Simulation summary

Cu2GeSSe2 (space group Cmc21), -1.2% biaxial strain in the (010) plane; MACE-MPA-0 (machine-learned potential); elastic strain energy: 1.884 meV atom⁻¹; mean biaxial stress (tension positive): -1.196 GPa
Ga2GeTe (space group I-42d, tetragonal); r²SCAN-L; direction-averaged hole mass mh (harmonic mean): 0.081 m0
LaYNi2 (space group Pm); HSEsol; calculated bandgap: 0.00 eV
HfZrN2O (space group I4mm); SevenNet-0 (machine-learned potential); shear modulus (VRH average): 27.56 GPa; Hill-averaged Young's modulus: 77.30 GPa; c11: 147.6 GPa; c12: 110.0 GPa; c13: 118.5 GPa; c33: 238.1 GPa